First-principles data

We ran Eliashberg theory (on r2SCAN's linear response, with PBEsol's spin-orbit correction) on HgPb4 intermetallic [#166] and found that its intrinsic coherence length ξ0 (r²SCAN, SOC-corrected where applicable) is 23 nm, its λ × mean-squared phonon energy from r2SCAN (SOC correction included, if any) is 52 meV² and its logarithmic average phonon frequency ω_log is 2.7 meV.